First-principles data

Calculations on Cs6NiCdO2 in P-6m2 with DFT-PBEsol yield a maximum local spin moment of 1.051 μ_B.
Calculations on Fe2Se3O9 in P63/m with PBE+U yield a maximum local spin moment of 4.300 μ_B.
With DFT-PBE, we obtain for PdNiAg2 in Pmmm (-0.8% biaxial strain in the (010) plane) a maximum local spin moment of 0.432 μ_B, an energy relative to the unstrained structure of 0.703 meV per atom and a ⟨σ_∥⟩ (tension positive) of -0.924 GPa.
With DFT-PBEsol, we obtain for double perovskite barium nickel tungstate (applied [110]–[001] shear of +2.25%) a maximum local spin moment of 1.591 μ_B, an energy relative to the unstrained structure of 1.764 meV per atom and a shear stress component of 1.947 GPa. When unstrained Ba2NiWO6 (perovskite, Fm-3m) is measured, the ordered moment is 2.3 μB (for Ni, neutron diffraction).
Calculations on MnSbS2Br in C2/m (ferromagnetically ordered) with DFT-r2SCAN yield a maximum local spin moment of 4.443 μ_B.
Calculations on Na2NiGaF7 in Imma with DFT-r2SCAN yield a maximum local spin moment of 1.760 μ_B.
With DFT-r2SCAN, we obtain for SrMnV2O7 in P21 a maximum local spin moment of 3.660 μ_B.
With PBE+U, we obtain for RbMgMnF6 in Imma a maximum local spin moment of 3.810 μ_B.
Calculations on MoCrSi2 in P21 with DFT-PBE (remark: doubtful) yield a maximum local spin moment of 1.488 μ_B.
With mBJ, we obtain for CoNiF4 in Cmmm (+2.4% (001) biaxial strain) a maximum local spin moment of 2.856 μ_B.
Calculations on MnNi2O3 in Immm with DFT-r2SCAN yield a maximum local spin moment of 4.420 μ_B.
With PBE+U, we obtain for GdNi4B in P6/mmm a maximum local spin moment of 6.910 μ_B.